Calculated properties

1. MgO (space group Fm3̄m), iron atom occupying a magnesium lattice site (Fe_Mg), charge +2, spin 2, about D4h symmetry, nucleus: Mg with 6 O at 2.05 to 2.16 Å, 3.01 Å from the atom with the most spin, mean of 8 alike: HSE06 (remark: the isotropic part lacks core polarization) principal ²⁵Mg hyperfine value (smallest in size) 0.00 MHz, principal ²⁵Mg hyperfine value (middle in size) 0.02 MHz, principal ²⁵Mg hyperfine value (largest in size) -0.53 MHz